Calculated properties

rev-vdW-DF2 gives ReWS2Se2 in Pm an E_form of -0.6 eV atom⁻¹. LDA predicts that trigonal Nb2SSeTe2 in P3m1 (P3m1 order with 4% unlike pairs) (remark: doubtful: it includes the strain energy of another functional's geometry) has an E_form of -0.7 eV atom⁻¹. r2SCAN+D3(BJ) predicts that rhombohedral AuO2Sb in R-3m has an E_form of -0.1 eV atom⁻¹. r2SCAN predicts that orthorhombic Ir5MnTi2 in Amm2 has an E_form of -0.7 eV atom⁻¹. PET-OMat-S (machine-learned potential) gives SrMn2Te3 in P-3m1 (remark: not the ground state) an E_form of -0.6 eV atom⁻¹. HSE06 predicts that TaFe4Zn in F-43m (remark: doubtful) has an E_form of 0.1 eV atom⁻¹. r2SCAN+D3(BJ)-ATM gives orthorhombic La2Sn2Zr in Immm an E_form of -0.7 eV atom⁻¹. SevenNet-0 (machine-learned potential) predicts that tetragonal BiCu2SbSr2 in P-4m2 has an E_form of -0.5 eV atom⁻¹. MACE-MPA-0 (machine-learned potential) gives ScBiO3 in C2/m an E_form of -2.5 eV atom⁻¹. r2SCAN predicts that orthorhombic Ga4Nb3 in Immm (remark: doubtful: it includes the strain energy of another functional's geometry) has an E_form of -0.3 eV atom⁻¹. r2SCAN predicts that monoclinic AsCl3Zn3 in Pm has an E_form of -1.0 eV atom⁻¹. WC predicts that SrRhO3 in P63/mmc has an E_form of -1.6 eV atom⁻¹. RPA@r2SCAN predicts that hexagonal CaHMgP in P63mc has an E_form of -0.9 eV atom⁻¹. r2SCAN gives Na2ScPSe2S2 in P2/m an E_form of -1.1 eV atom⁻¹. HSE06 predicts that orthorhombic Ba2HO3Ti in Immm has an E_form of -2.4 eV atom⁻¹. SG4 gives rhombohedral La4MgZn2 in R-3m an E_form of -0.1 eV atom⁻¹.